Simulation summary

BaMnBi2O8 (C2/m); DFT-r2SCAN (remark: doubtful); CBM effective mass: 0.46 m_e
Al5P2AsSb2 (P1); DFT-r2SCAN; CBM effective mass: 0.33 m_e
RbGaTe2 (Ama2); mBJ; CBM effective mass: 1.04 m_e
C13H9BrN2O2Te (P21/c); optPBE-vdW; CBM effective mass: 3.33 m_e
CdMnTe2 (Cm), +2% biaxial strain in the (001) plane; DFT-PBEsol; CBM effective mass: 1.24 m_e
MgHgS2 (Pmc21); DFT-r2SCAN; CBM effective mass: 0.20 m_e
Sn5Ge3O8 (P4mm), +1.5% (001) biaxial strain, out-of-plane dimension fixed; DFT-r2SCAN; CBM effective mass: 0.27 m_e
CaB2Se4 (Cccm), on the lattice of CaB2S4; MS-PBEl; CBM effective mass: 0.43 m_e
InAlPAs (P3m1), uniaxially strained by +3% along [1-100]; DFT-r2SCAN; CBM effective mass: 0.15 m_e
NiAs-type baria, under an applied pressure of 8 GPa; DFT-PBEsol; CBM effective mass: 0.47 m_e [measured: BaO (phase not stated) at ambient pressure: electron mass = 0.86 m_e (500 to 700 K, polaron, Hall mobility)]
C5H6N4S (P21); DFT (LDA); CBM effective mass: 5.02 m_e
GaAlPAs (P3m1), +1.5% (0001) biaxial strain; WC; CBM effective mass: 0.09 m_e
PbSrSTe (R3m); r2SCAN+rVV10; CBM effective mass: 0.24 m_e
W3MoS7Te (P3m1); DFT (LDA) (remark: doubtful: the gap is so narrow that the bands may be inverted); CBM effective mass: 0.43 m_e
C17H22B10 (P-1), at 6 GPa; r2SCAN+D4; CBM effective mass: 2.49 m_e
ScAgSe2 (P-3m1), +2.25% biaxial strain in the (10-10) plane; DFT-r2SCAN; CBM effective mass: 0.53 m_e
CaMoO4 (calcium molybdenum oxide) (I41/a), under an applied pressure of 16 GPa; DFT-HSE06; CBM effective mass: 3.08 m_e
As2S3 (arsenious sulfide) (Pnma); LDA (VWN); CBM effective mass: 0.35 m_e
KBaSrO6At (F-43m); DFT-PBEsol; CBM effective mass: 0.50 m_e
B6NP5 (Pmm2), +1.5% (001) biaxial strain; DFT-PBEsol; CBM effective mass: 0.42 m_e
C4H6Te2 (Fdd2); LAK (remark: doubtful); CBM effective mass: 1.63 m_e
CsKAu2Cl8 (C2), +1.5% [010]/[001] shear strain; WC (remark: doubtful); CBM effective mass: 7.09 m_e
Pb6SSe4Te (P3m1); DFT (LDA) (remark: doubtful); CBM effective mass: 0.13 m_e
C22H8NiO6S12 (P21/c); rev-vdW-DF2 (remark: doubtful: the result may have an error that comes from the set-up or the analysis); CBM effective mass: 2.17 m_e